First-principles data

crystal  symmetry  system  theory  separation between the zinc atom and each of its 4 nearest arsenic atoms [angstrom]  radial force constant k_r between Zn and each of its 4 nearest As neighbours [eV/Å²]
zinc-blende GaAs  F-43m  Zn on Ga's site, charge -1  DFT-r2SCAN  2.44  4.8